Computed values

GGA-PBEsol predicts that HgMgS4Zn2 in I-4 has a calculated smallest direct gap of 1.496 eV.
HSE gives Cs3O4Rh in I4/mmm (remark: doubtful: it includes the strain energy of another functional's geometry) a formation energy of -1.02 eV/atom.
HSE gives tetragonal CuO2Sr (+0.75% uniaxial deformation along [001]) a volume of 13.3 Å³/atom.
GGA-PBEsol gives Co4Mn3 in I4mm a spin polarisation near the Fermi level of 0.27 % and a largest spin moment on one atom of 2.652 μB.
HSE gives Ba2S2Se2Si in P2_1/m a calculated band gap of 3.50 eV.
GGA-PBEsol predicts that BaPb2Te3 in P-3m1 ((0001) plane strained biaxially by -1%) has an electron effective mass of 0.17 m_e.
r²SCAN-L predicts that C2H6N10S2 in P-1 has a hole mass (harmonic mean over directions) of 1.661 m_e.
LDA predicts that TaPdTe4 in Cm (+1% biaxial strain in the (100) plane) has a density of states within about 0.2 eV of the Fermi level of 0.555 states/eV per atom.
r²SCAN predicts that FeGe2 in I4/mcm (remark: doubtful) has a volume of 14.3 Å³/atom.
LDA gives PuSi in Pm-3m a calculated band gap of 0.00 eV.
HSE gives CaGaIrSn in Cmc2_1 (at a pressure of 0.5 GPa) a volume of 20.5 Å³/atom.
GGA-PBEsol gives Ag3CoNi12 in P4/mmm a magnetic moment of 0.52 μB/atom.
DD-RSH-CAM predicts that CSe2 in P4_2/mnm (at a pressure of 3 GPa) has a calculated smallest direct gap of 2.843 eV.
GGA-PBEsol predicts that CmO2 in Fm-3m has a bulk modulus of 190 GPa.
GGA-PBEsol gives CaSeTeZn in R3m (remark: doubtful: the cell is unstable against strain in DFT) an elastic constant C11 of 47.15 GPa, an elastic constant C12 of 26.54 GPa, an elastic constant C13 of 26.12 GPa, an elastic constant C33 of 90.68 GPa and an elastic constant C44 of -10.91 GPa.
HSE predicts that HfNb3Pt8 in Immm has a density of states within about 0.4 eV of the Fermi level of 0.279 states/eV per atom.
TASK gives vacancy-ordered double perovskite Br6Rb2Se in Fm-3m (at a pressure of 8 GPa) an electron effective mass of 0.27 m_e.
MACE-MPA-0+D3(BJ) (machine-learned potential) predicts that trigonal Se has a lowest optical phonon at the zone centre (negative if imaginary) of 84.08 cm⁻¹.
HSE predicts that In2Sn3S3Te3 in R3m has a density of states within about 0.4 eV of the Fermi level of 0.210 states/eV per atom.
PET-OMat-S (machine-learned potential) predicts that CoSi2 in C2/m (in the unit cell of CoGe2) has a bulk modulus of 72 GPa. In the lab, CoSi2 (Fm-3m) shows a bulk modulus of 158 GPa (298 K, 660 Å film on Si(100), from fitted C11 and C12, Brillouin scattering).
r²SCAN predicts that CdGaAlSe3Te in P1 has a formation energy of -0.76 eV/atom.
HSE predicts that Mg2O7Ta2 in C2/m has a calculated smallest direct gap of 5.597 eV and a median energy of the optical transitions of 10.44 eV.
HSE predicts that Al5As4P in R-3m (+3.6% uniaxial deformation along [0001]) has a density of states within about 0.2 eV of the Fermi level of 0.262 states/eV per atom.
MGGAC predicts that Ag2BaC2O6 in P-3 has an electron effective mass of 0.67 m_e.
SevenNet-l3i5 (machine-learned potential) gives CdHg2Te4Zn in I-4 a bulk modulus of 36 GPa.
GGA-PBEsol gives C2Cu3Pd3 in R32 (in the unit cell of Cu3Ni3C2) a mean distance to the nearest neighbour of 1.913 Å and a mean distance from the Pd site to its 2 nearest neighbours of 1.958 Å.
HSE gives HgMgTe4Zn2 in C2 a calculated band gap of 1.71 eV.
r²SCAN gives IrLaSn2 in Cmcm (in the unit cell of LaIrGa2) a mean distance to the nearest neighbour of 2.664 Å and a mean distance from the Sn site to its first shell of neighbours of 2.541 Å.
GGA-PBEsol predicts that LaPb in Pm-3m (remark: doubtful: the cell is unstable against strain in DFT) has an elastic constant C11 of 0.86 GPa, an elastic constant C12 of 78.24 GPa and an elastic constant C44 of -6.35 GPa.
HSE gives CoIr2W in Cmcm (remark: doubtful: it includes the strain energy of another functional's geometry) a formation energy of -0.09 eV/atom.
r²SCAN+SOC predicts that Fe2TiZn in P4/mmm (remark: doubtful) has a magnetic moment of 0.77 μB/atom.
MACE-MPA-0 (machine-learned potential) gives AgTi7 in Fm-3m a volume of 17.1 Å³/atom.